When the step Al(N(CH3)2)3* ⟶ Al(N(CH3)2)2* + N(CH3)2* over Al/Sc-terminated Al3Sc(111) bearing 5.4 × 10¹⁴ I atoms cm⁻² (2.03 nm² cell) is calculated with harmonic transition-state theory on rev-vdW-DF2 (remark: this method missed its lab check on clean surfaces' barriers; any barrier to entering the layer is left out; may be too fast, as any rise to the separated fragments isn't counted), the log10 of the reactive sticking coefficient at 300 °C, neglecting site blocking by the layer is -7.3.
We ran HSE06 ΔSCF on r2SCAN geometries on an O atom (neighbours Zn at 2.01 Å (which has 4 O), Zn at 2.05 Å (4 O), Zn at 2.06 Å (4 O), In at 2.18 Å (5 O)) in a-In-Zn-O (cation ratio In:Zn = 1:3) (defect-free, quenched sample 5) (remark: not checked against measurements; a learned potential made the glass) and found that its O 1s core-level shift (CLS) from the mean O binding energy in the pristine film is 0.15 eV.
When the reaction Si-H + HBr → Si-Br + H2 of one molecule with one Si-H bond in hydrogenated amorphous silicon, with 10% H (modelled as H12Si108) (at one 1.5 Å bond picked for a low product, with the attacked Si bonded to 1 H and 3 Si, and the leaving H to 1 Si, with the molecule beside it, before it reacts) is calculated with r2SCAN+rVV10 (remark: a learned potential made the glass), the Si···H separation of the attacked centre and the leaving atom is 1.48 angstrom, the distance between the attacked Si and the Br of the molecule is 3.97 angstrom, the d(Br_molecule–H_transferred) is 1.46 angstrom and the d(H_leaving–H_transferred) is 2.49 angstrom.
When hydrolysis of the Si–O bond in the SiO2 cluster model SiF3-OSi(OH)3 by H2O in aqueous solution (no further explicit waters, etchant at 1 mol/L, associative path) is calculated with r2SCAN-D4/SMD//B3LYP-D4 (remark: this method missed its lab check), the ΔGRC relative to isolated reactants (T = 25 °C) is 1.9 kJ mol⁻¹, the G(TS1) − G(separated reactants) for Si–O formation at 25 °C is 21.3 kJ mol⁻¹, the relative free energy ΔG of the adduct IM1 at 25 °C (separated reactants taken as zero) is 17.2 kJ mol⁻¹, the ΔG of TS2 vs. separated reactants (H transfer, 25 °C) is 107.3 kJ mol⁻¹, the G_rel of intermediate 2 (adduct, 25 °C, reference: reactants at infinite separation) is 39.0 kJ mol⁻¹ and the relative Gibbs energy of TS3 (Si-O scission, 25 °C, separated reactants = 0) is 39.7 kJ mol⁻¹.